Simulation summary

With r²SCAN+rVV10, we obtain for In2TaNb2S6 [R32] an average volume of indium atoms by Bader partitioning of 28.6 Å³, an average volume of tantalum atoms by Bader partitioning of 13.0 Å³, an average volume of niobium atoms by Bader partitioning of 13.1 Å³ and an average volume of sulfur atoms by Bader partitioning of 23.0 Å³.
With r2SCAN, we obtain for ScPd [Pnma] a CIE L* of 76, a CIE a* of 2, a b* value of 13 and a chroma (C*<sub>ab</sub>) of 13.
Calculations on Na<sub>2</sub>S·5H<sub>2</sub>O [Cmcm, No. 63] with r²SCAN+rVV10 shifted to the HSE06 gap yield a zero-frequency electronic refractive index of 1.62, a high-frequency relative permittivity of 2.63, a n(589 nm) of 1.65, a birefringence Δn at long wavelengths of 0.051, a birefringence at 589 nm of 0.057 and an Abbe value of 32.
With r2SCAN, we obtain for Ti<sub>5</sub>MnCo<sub>4</sub> [P4/mmm, No. 123] a partial DOS of Ti 3d states at E<sub>F</sub> per eV and Ti atom of 0.57, a partial DOS of Mn 3d states at E<sub>F</sub> per eV and Mn atom of 0.27 and a partial DOS of Co 3d states at E<sub>F</sub> per eV and Co atom of 0.20.